First-principles data

O_i in a-In-Ga-Zn-O (In:Ga:Zn = 1:3:6), at a site where it rests at charge 0 as a peroxide ion, with O bonded to Ga at 1.95 Å, Zn at 2.00 Å, Zn at 2.23 Å, and O bonded to In at 2.31 Å, In at 2.36 Å, Fermi level at the conduction band minimum, against ½O2 by r²SCAN (remark: a learned potential made the glass; not checked against measurements, and a related check on crystals missed; one site in one model; includes a lasting rearrangement of the glass) => formation energy (charge -2) -0.93 eV
am-InGaZnO$_{4}$, O atom (bonded to 2 In and 2 Zn; to 1 In, 1 Ga and 1 Zn without the defect; 1.63 Å from the defect) at an O vacancy (charge +2; the missing O was bonded to 3 In and 1 Zn; nearest metals In at 2.1 Å, Zn at 2.2 Å, In at 2.4 Å, In at 2.9 Å and Ga at 3.0 Å) by r²SCAN (remark: such values missed their lab check; a learned potential made the glass; the sign means little, as η is near 1) => quadrupole coupling C_Q of ¹⁷O 2.61 MHz, field-gradient asymmetry η 0.92
β-Ga2O3 (C2/m) with F on 5.56% of the O sites (3.2×10²¹ cm⁻³), periodic array of neutral dopants, site beside 3 Ga (1 of them tetrahedral), at the undoped r2SCAN lattice, site symmetry m by r²SCAN (remark: not checked against measurements; another form is close in energy, and other methods may prefer it) => change from spin-orbit coupling in the Fermi level's depth in the band (undoped host with as many electrons in rigid bands) 0.000 eV
the gas-phase reaction InPh3 → InPh2 + Ph by a collision-limit estimate on ωB97M(2)//PBE0-D3(BJ) (remark: not checked against measurements) => log10 of an upper bound on the high-pressure rate constant in s⁻¹ (200 °C) -15.2, log10 of an upper bound on the high-pressure rate constant in s⁻¹ (300 °C) -8.9, log10 of an upper bound on the high-pressure rate constant in s⁻¹ (400 °C) -4.5
perovskite BaTiO3, (001) film clamped to the lattice of SrRuO3, space group P4mm by PBEsol (remark: not checked against measurements) => strain energy relative to the stress-free cell 29.7 meV per formula unit, mean in-plane stress (positive if tensile) -4.3 GPa, imposed biaxial strain (positive if tensile) -2.26 %
gas-phase protolysis Pt(CH3)2(cod) + HCl → Pt(CH3)(cod)Cl + CH4, cod: 1,5-cyclooctadiene by ωB97X-D3(BJ) => reaction entropy at 298 K and 1 bar -0.5 J/(mol K), zero-point contribution to the reaction enthalpy 9.0 kJ/mol
hcp Ru(0001) / Ti-terminated rocksalt TiN(111) (7 atomic planes) / hcp Ru(0001), lowest layer named first, shared in-plane supercell holding 9:7:9 surface cells, peak strain 1.6%, angle between close-packed rows across the lower interface 19°, across the upper 19° by PBEsol (remark: the same calculation in r2SCAN missed its lab check; an idealized interface) => work of adhesion (between the TiN and the upper Ru) 5.26 J/m²
thermal ALD of Rh on Rh(111) using sequential Rh(acac)(cod), O$_{2}$ and H$_{2}$ pulses, doses: 10 Pa for 2 s then 100 Pa for 10 s then 100 Pa for 10 s, with 5 s purges, acac: acetylacetonate, cod: 1,5-cyclooctadiene by a mean-field microkinetic model on optB88-vdW//rev-vdW-DF2 (worse than guessing on published processes) (remark: this model missed its lab check; the model has no sink for the precursor's carbon, so any that stays limits growth; no sign that the precursor is stable) => highest temperature of the ALD window (scanned from 50 to 400 °C) 400 °C